tetragonal ZnNiCaP2 [I-4m2, No. 119], (100) surface, 7.7 Å film | r2SCAN meta-GGA | WF: 3.63 eV